r2SCAN ΔSCF on r2SCAN+rVV10 geometries gives a surface In atom (bonded to 4 O, and to Cl of the adsorbate; 1.4 Å below the adsorbate-free surface's top heavy atom) beside intact adsorbed InCl3 on a-InGaZnO4 functionalized with OH at 6.9 groups/nm² (surface coverage 0.86 nm⁻²) (remark: its lab check passed, but had no case like this; one small patch, and a learned potential made the glass; the surface is metastable, as it has a lower form; partly dissociated, with a bond stretched by over 18%; its calibration, in a metal, may not carry over; a bond of the surface opens) a core-level In 3d5/2 binding energy (from the vacuum level of the adsorbate-free surface, calibrated to one measured line) of 449.75 eV.
r2SCAN+rVV10 predicts that the etch step (*O)2(*S)SiF + HCl(g) → (*O)2SiClF + *SH (HCl breaking the Si-S back bond; S in place of one of the site's O neighbours) on OH-terminated SiO2(101) (α-cristobalite, single silanols, 4.9 OH nm⁻²) (1.63 nm² surface cell) has a length of the new Si-Cl bond in the product of 2.04 Å and a length of the new S-H bond in the product of 1.34 Å.